{"compound": "BaCa2MgSe4", "space_group": "Cmcm, #63", "system": "Cl_Se defect (next to 4 Ca), on 1 of 16 sublattice sites", "method": "PET-MAD-S 1.6 (machine-learned potential)", "substitutional energy [eV]": -0.54}
{"compound": "Hf4TiCN4", "space_group": "I4/m, #87", "system": "O_N defect, on 1 of 16 sublattice sites", "method": "MACE-MPA-0 (machine-learned potential)", "substitutional energy [eV]": -1.44}
{"compound": "RuPtAl4", "space_group": "R-3m, #166", "system": "Hg_Al defect (4-fold site), on 1 of 16 sublattice sites", "method": "r2SCAN", "remark": "doubtful", "substitutional energy [eV]": 1.78}
{"compound": "Mn6CN2", "space_group": "P-31m", "system": "P substituting for N, 1 in 6", "method": "r2SCAN+rVV10", "substitutional energy [eV]": 1.49}
{"compound": "Mg3Cd4Se2Te5", "space_group": "P1, #1", "system": "Ga_Cd defect (site 1 of 4), on 1 of 8 sublattice sites", "method": "r2SCAN", "substitutional energy [eV]": 1.26}
{"compound": "ordered HgS0.75Se0.25", "space_group": "P3m1, #156", "system": "Cl_Se defect (site 2 of 2), on 1 of 6 sublattice sites", "method": "r2SCAN", "remark": "doubtful", "substitutional energy [eV]": -0.43}
{"compound": "AuSiAs", "space_group": "P1, #1", "system": "P_Si defect (site 2 of 2), on 1 of 12 sublattice sites", "method": "PET-MAD-S 1.6 (machine-learned potential)", "substitutional energy [eV]": -0.29}
{"compound": "ordered HgS0.5Se0.25Te0.25", "space_group": "Pmm2, #25", "system": "I_Se defect, on 1 of 4 sublattice sites", "method": "SevenNet-0 (machine-learned potential)", "substitutional energy [eV]": -0.29}
{"compound": "L12 Au3Cu", "system": "Hf_Cu defect, on 1 of 8 sublattice sites", "method": "vdW-DF3-opt1", "remark": "doubtful: it includes the strain energy of another functional's geometry", "substitutional energy [eV]": -1.42}
{"compound": "Ba2LaRuO6", "space_group": "P-1, #2", "system": "Lu_Ba defect, on 1 of 6 sublattice sites", "method": "MACE-MPA-0+D3(BJ) (machine-learned potential)", "remark": "not the ground state", "substitutional energy [eV]": -0.77}
{"compound": "Y6NiI10", "space_group": "P-1, #2", "system": "Ti_Y defect (site 1 of 3), on 1 of 12 sublattice sites", "method": "PBEsol", "substitutional energy [eV]": 1.89}
{"compound": "Ag2HgSnSe2Te2", "space_group": "C2, #5", "system": "Au_Ag defect, on 1 of 8 sublattice sites", "method": "PBEsol", "substitutional energy [eV]": 0.28}
{"compound": "Ti4GaC2S", "space_group": "P-6m2", "system": "Hg substituting for Ga, 1 in 4", "method": "PET-OMat-S (machine-learned potential)", "substitutional energy [eV]": 0.89}
{"compound": "Ca3SiO", "space_group": "Imma, #74", "system": "Zr_Ca defect (10-fold site), on 1 of 18 sublattice sites", "method": "GAM", "remark": "doubtful: it includes the strain energy of another functional's geometry", "substitutional energy [eV]": 1.40}
{"compound": "wolframite-type GaTaO4", "system": "Sc_Ga defect, on 1 of 4 sublattice sites", "method": "HSE06", "remark": "doubtful: it includes the strain energy of another functional's geometry", "substitutional energy [eV]": -4.69}
{"compound": "Ta3Mo8", "space_group": "C2/m", "system": "Nb substituting for Ta (site 2 of 2), 1 in 9", "method": "PBEsol", "substitutional energy [eV]": 0.16}
{"compound": "stannite Cu2CdSnS4", "space_group": "I-42m", "system": "V substituting for Sn, 1 in 4", "method": "PBEsol", "substitutional energy [eV]": -0.69}
{"compound": "monazite-type LaVO4", "system": "Ta_V defect, on 1 of 4 sublattice sites", "method": "HSE06", "remark": "doubtful: two programs disagree under PBEsol", "substitutional energy [eV]": -0.54}
{"compound": "ordered Ba0.75Ca0.25", "space_group": "C2/m, #12", "system": "Hf_Ca defect, on 1 of 8 sublattice sites", "method": "MACE-MPA-0 (machine-learned potential)", "substitutional energy [eV]": 2.68}
{"compound": "V6WSi", "space_group": "Pm-3, #200", "system": "Hf_V defect, on 1 of 24 sublattice sites", "method": "HSE06", "substitutional energy [eV]": 1.27}
{"compound": "Nb3Si2", "space_group": "P4/mbm", "system": "Mn substituting for Nb (6-fold site), 1 in 18", "method": "MACE-MPA-0 (machine-learned potential)", "substitutional energy [eV]": 1.23}
{"compound": "AgTl3Te2", "space_group": "P21/c", "system": "Hg substituting for Tl (12-fold site), 1 in 12", "method": "HSE06", "remark": "doubtful: it includes the strain energy of another functional's geometry", "substitutional energy [eV]": 1.13}
{"compound": "Pt2CuAl", "space_group": "P4/mmm, #123", "system": "In_Pt defect, on 1 of 16 sublattice sites", "method": "HSE06", "substitutional energy [eV]": 1.71}
{"compound": "CaHfGeO5", "space_group": "C2/c", "system": "F substituting for O (site 1 of 3), 1 in 20", "method": "r2SCAN", "substitutional energy [eV]": 1.19}